DFT results

According to r²SCAN+D3(BJ), Ba2SOCl2 in C2, monoclinic has an E_f of -2.49 eV atom⁻¹.
At the PBEsol+D3(BJ) level, CaAu2Al in P63/mmc, hexagonal (remark: doubtful: it includes the strain energy of another functional's geometry) shows an E_f of -0.64 eV atom⁻¹.
According to DFT (PBEsol), AgAlSe2 in R3m, rhombohedral has an E_f of -0.42 eV atom⁻¹.
According to DFT (r2SCAN), Pb4Hf3O10 in I4/mmm, tetragonal has an E_f of -2.61 eV atom⁻¹.
According to MACE-MPA-0 (machine-learned potential), MnFe9CoPt in I4/mmm, tetragonal (I4/mmm configuration, 100% heteroatomic pairs) has an E_f of 0.01 eV atom⁻¹.
At the hybrid DFT (HSE06) level, PbSnS2 in Amm2, orthorhombic (remark: doubtful: it includes the strain energy of another functional's geometry) shows an E_f of -0.46 eV atom⁻¹.
According to DFT-LDA, KAgCl3 in R-3c, rhombohedral (remark: doubtful: it includes the strain energy of another functional's geometry) has an E_f of -1.22 eV atom⁻¹.
At the DFT (r2SCAN) level, Ta3NbW2Co2 in Pmm2, orthorhombic (remark: doubtful: a missing or small moment may come from starting with too little spin, or none) shows an E_f of -0.01 eV atom⁻¹.
According to hybrid DFT (HSE06), BaCaHgAs2 in Cmc21, orthorhombic has an E_f of -1.06 eV atom⁻¹.
According to PET-OMat-S (machine-learned potential), Nb5TaC3N3 in P3m1, trigonal has an E_f of -0.71 eV atom⁻¹.
According to WC, SrScAgTe3 in C2/m, monoclinic has an E_f of -1.11 eV atom⁻¹.
According to SevenNet-l3i5 (machine-learned potential), ZrCrPt6 in P4/mmm, tetragonal has an E_f of -0.61 eV atom⁻¹.